transition-state theory on r²SCAN+rVV10 predicts that trimethylgallium adsorbed on a full inhibitor layer of butanethiol (bound by BuSH + OH* → C4H9S* + H2O; 3.3 per nm²), less one molecule per cell, on a-HfO2 with a surface OH coverage of 6.7 per nm² (cell footprint 1.19 nm²) (remark: not checked against measurements; one patch of a glass that a learned potential made; with estimated vibrations) has an Arrhenius activation energy of molecular desorption at 250 °C of 0.97 eV, a log10 of the prefactor of molecular desorption in s⁻¹ at 250 °C of 19.1, a log10 k_des (k_des in s⁻¹) for desorption of the intact molecule at 150 °C of 7.6, a log10 k_des (k_des in s⁻¹) for desorption of the intact molecule at 250 °C of 9.8 and a log10 k_des (k_des in s⁻¹) for desorption of the intact molecule at 350 °C of 11.3.

transition-state theory on r²SCAN+rVV10 predicts that bis(ethylcyclopentadienyl)ruthenium adsorbed on a full inhibitor layer of p-toluidine (bound by toluidine → C7H8N* + ½ H2; 5.6 per nm²), less one molecule per cell, on clean (100) surface of TiN (cell footprint 1.78 nm²) (remark: not checked against measurements; with estimated vibrations) has an Arrhenius activation energy of molecular desorption at 250 °C of 0.62 eV, a log10 of the prefactor of molecular desorption in s⁻¹ at 250 °C of 18.2, a log10 k_des (k_des in s⁻¹) for desorption of the intact molecule at 150 °C of 10.8 and a log10 k_des (k_des in s⁻¹) for desorption of the intact molecule at 250 °C of 12.2.

transition-state theory on optB88-vdW//r²SCAN+rVV10 gives bis(acetylacetonato)dioxomolybdenum adsorbed on a full inhibitor layer of (dimethylamino)trimethylsilane (bound by SiMe3(NMe2) → SiC5H14N* + ½ H2; 2.0 per nm²), less one molecule per cell, on bare tungsten(110) (cell footprint 1.48 nm²) (remark: not checked against measurements; with estimated vibrations) an Arrhenius activation energy of molecular desorption at 250 °C of 4.85 eV, a log10 k_des (k_des in s⁻¹) for desorption of the intact molecule at 150 °C of -34.9, a log10 k_des (k_des in s⁻¹) for desorption of the intact molecule at 250 °C of -23.8 and a log10 k_des (k_des in s⁻¹) for desorption of the intact molecule at 350 °C of -16.3.

transition-state theory on optB88-vdW//r²SCAN+rVV10 predicts that MoCl5 adsorbed on a full inhibitor layer of (dimethylamino)dimethyl(octyl)silane (bound by SiMe2(nOct)(NMe2) + H* → SiC10H23* + C2H7N; 2.8 per nm²) on a-SiO2 with a surface OH coverage of 4.1 per nm² (cell footprint 1.45 nm²) (remark: not checked against measurements; one patch of a glass that a learned potential made; the slab has a lower form; with estimated vibrations) has an Arrhenius activation energy of molecular desorption at 400 °C of 0.99 eV, a log10 k_des (k_des in s⁻¹) for desorption of the intact molecule at 250 °C of 6.9, a log10 k_des (k_des in s⁻¹) for desorption of the intact molecule at 400 °C of 9.1 and a log10 k_des (k_des in s⁻¹) for desorption of the intact molecule at 550 °C of 10.4.

transition-state theory on rev-vdW-DF2//r²SCAN+rVV10 predicts that Mo(CO)6 adsorbed on a full inhibitor layer of N,N-dimethylaniline (bound by PhNMe2 → C8H10N* + ½ H2; 2.0 per nm²) on bare molybdenum(110) (cell footprint 1.54 nm²) (remark: not checked against measurements; with estimated vibrations) has an Arrhenius activation energy of molecular desorption at 250 °C of 0.39 eV, a log10 k_des (k_des in s⁻¹) for desorption of the intact molecule at 150 °C of 11.8 and a log10 k_des (k_des in s⁻¹) for desorption of the intact molecule at 250 °C of 12.7.

transition-state theory on r²SCAN+rVV10 gives TaCl5 adsorbed on a full inhibitor layer of (dimethylamino)trimethylsilane (bound by SiMe3(NMe2) → SiC5H14N* + ½ H2; 1.9 per nm²), less one molecule per cell, on bare ruthenium(0001) (cell footprint 1.57 nm²) (remark: not checked against measurements; with estimated vibrations) an Arrhenius activation energy of molecular desorption at 400 °C of 4.23 eV, a log10 of the prefactor of molecular desorption in s⁻¹ at 400 °C of 18.0, a log10 k_des (k_des in s⁻¹) for desorption of the intact molecule at 250 °C of -22.7, a log10 k_des (k_des in s⁻¹) for desorption of the intact molecule at 400 °C of -13.6 and a log10 k_des (k_des in s⁻¹) for desorption of the intact molecule at 550 °C of -7.9.

transition-state theory on r²SCAN+rVV10 predicts that bis(ethylcyclopentadienyl)ruthenium adsorbed on a full inhibitor layer of ethanol (bound by EtOH + OH* → C2H5O* + H2O; 3.4 per nm²), less one molecule per cell, on amorphous MoO3 with 4.1 OH per nm² (a model of molybdenum's native oxide) (1.46 nm² cell) (remark: not checked against measurements; one patch of a glass that a learned potential made; the adsorbed precursor is ionized, so this holds only at about one per cell; with estimated vibrations) has an Arrhenius activation energy of molecular desorption at 250 °C of 1.13 eV, a log10 of the prefactor of molecular desorption in s⁻¹ at 250 °C of 18.2, a log10 k_des (k_des in s⁻¹) for desorption of the intact molecule at 150 °C of 4.8, a log10 k_des (k_des in s⁻¹) for desorption of the intact molecule at 250 °C of 7.4 and a log10 k_des (k_des in s⁻¹) for desorption of the intact molecule at 350 °C of 9.1.

transition-state theory on r²SCAN+rVV10 predicts that tricarbonyl(trimethylenemethane)ruthenium adsorbed on a full inhibitor layer of aniline (bound by aniline → aniline*; 0.9 per nm²) on a-Al2O3 (F coverage: 7.2 nm⁻²) (cell footprint 1.11 nm²) (remark: not checked against measurements; one patch of a glass that a learned potential made; the slab has a lower form; with estimated vibrations) has an Arrhenius activation energy of molecular desorption at 250 °C of 0.63 eV, a log10 of the prefactor of molecular desorption in s⁻¹ at 250 °C of 17.6, a log10 k_des (k_des in s⁻¹) for desorption of the intact molecule at 150 °C of 10.1, a log10 k_des (k_des in s⁻¹) for desorption of the intact molecule at 250 °C of 11.5 and a log10 k_des (k_des in s⁻¹) for desorption of the intact molecule at 350 °C of 12.5.

transition-state theory on rev-vdW-DF2//r²SCAN+rVV10 gives bis(tert-butylimido)bis(dimethylamido)molybdenum adsorbed on disordered RuO2 on Ru(0001) with an OH density of 3.8 nm⁻² (ruthenium native-oxide model) (cell footprint 1.57 nm²) (remark: not checked against measurements; includes a change of the surface's moments; its electronic state is in doubt; one patch of a glass that a learned potential made) an Arrhenius activation energy of molecular desorption at 250 °C of 2.60 eV, a log10 k_des (k_des in s⁻¹) for desorption of the intact molecule at 150 °C of -7.1, a log10 k_des (k_des in s⁻¹) for desorption of the intact molecule at 250 °C of -1.2, a log10 k_des (k_des in s⁻¹) for desorption of the intact molecule at 350 °C of 2.8 and a log10 k_des (k_des in s⁻¹) for desorption of the intact molecule at 450 °C of 5.7.

transition-state theory on rev-vdW-DF2//r²SCAN+rVV10 predicts that bis(cyclopentadienyl)ruthenium adsorbed on Si(100)-(2×1), with one Cl on each dimer atom (1.18 nm² cell) (remark: not checked against measurements) has an Arrhenius activation energy of molecular desorption at 250 °C of 0.38 eV, a log10 k_des (k_des in s⁻¹) for desorption of the intact molecule at 150 °C of 11.9 and a log10 k_des (k_des in s⁻¹) for desorption of the intact molecule at 250 °C of 12.8.